Simulation summary

Task: estimate the PET-OMAD-S (machine-learned potential) result for LiNaNbS₆Sb [R3] (uniaxially strained by +1.5% along [0001]).
Answer: volume 24.6 Å^3/atom

Q: What does revPBE give for Mo₅Si₃ [P6₃/mcm] (remark: doubtful: it includes the strain energy of another functional's geometry)?
A: The heat of formation is -0.30 eV atom⁻¹.
When Mo5Si3 (I4/mcm) is measured, the formation enthalpy is -74 kcal/mol (298 K).